Simulation summary

Zn5BeGa2Al10O24 (C2), carriers: electrons by HSE06 with spin-orbit coupling where it matters, at 300 K → density-of-states mass of the electrons in HSE06 0.40 mₑ
LuYO3 (R-3) by HSE06 with spin-orbit coupling where it matters, at 300 K → density-of-states mass of the electrons in HSE06 0.45 mₑ
BaMg3Ga2Ge2O10Cl2 (P21/m) by HSE06 with spin-orbit coupling where it matters, at 300 K → density-of-states mass of the electrons in HSE06 0.38 mₑ
ScGa$_{2}$RhO$_{6}$ (P2$_{1}$/m, no. 11), carriers: electrons by HSE06 with spin-orbit coupling where it matters, at 300 K → density-of-states mass of the electrons in HSE06 3.23 mₑ
PoO(TeO$_{3}$) (C2/c, no. 15) by HSE06 with spin-orbit coupling where it matters, at 300 K → density-of-states mass of the electrons in HSE06 1.56 mₑ
Al$_{4}$Ge$_{3}$O$_{12}$ (P2/m, no. 10) by HSE06 with spin-orbit coupling where it matters, at 300 K → density-of-states mass of the electrons in HSE06 0.44 mₑ
Ga$_{2}$Si$_{2}$O$_{7}$ (P2$_{1}$/c, no. 14), carriers: electrons by HSE06 with spin-orbit coupling where it matters, at 300 K → density-of-states mass of the electrons in HSE06 0.43 mₑ
MgCdBe$_{2}$S$_{4}$ (P2$_{1}$, no. 4), carriers: electrons by HSE06 with spin-orbit coupling where it matters, at 300 K → density-of-states mass of the electrons in HSE06 0.35 mₑ